Simulation summary

Formula, Space group, Case, Functional, "Resistivity–mean free path product for transport along a, constant-λ approximation [×10⁻¹⁶ Ω m²]", c-axis ρ₀λ figure of merit in the constant-mean-free-path approximation [×10⁻¹⁶ Ω m²], ρ_0λ from the directionally averaged conductivity in the constant-mean-free-path approximation [×10⁻¹⁶ Ω m²]
AuNa2Sn3, P63/mmc, r2SCAN structure, r²SCAN + SOC, 83.3, 88.2, 84.9